First-principles data

[r2SCAN meta-GGA] In1 Pt2 Y2 (P4/mbm): share of sunlight that a flat surface absorbs = 40 %, plasmonic quality −ε1/ε2 at 250 nm = 0.43, reflectance at 250 nm = 45 %, transmittance of daylight through a film 10 nm thick = 28 %
[r2SCAN meta-GGA] Ca2 Cd1 Pt2 (Immm): share of sunlight that a flat surface absorbs = 45 %, plasmonic quality −ε1/ε2 at 633 nm = 0.00, reflectance at 633 nm = 43 %, transmittance of daylight through a film 10 nm thick = 35 %, contrast of the reflectance between polarisations at 633 nm = 19 points, mean ε2 of the transitions between bands from 800 to 2500 nm = 16.6
[r2SCAN meta-GGA] Hf1 Re1 Si1 (P-62m): share of sunlight that a flat surface absorbs = 52 %, plasmonic quality −ε1/ε2 at 800 nm = 0.00, reflectance at 800 nm = 46 %, transmittance of daylight through a film 10 nm thick = 16 %
[r2SCAN meta-GGA] Bi1 Lu1 Te1 (P4/nmm): share of sunlight that a flat surface absorbs = 48 %, plasmonic quality −ε1/ε2 at 633 nm = 0.00, reflectance at 633 nm = 40 %, transmittance of daylight through a film 10 nm thick = 53 %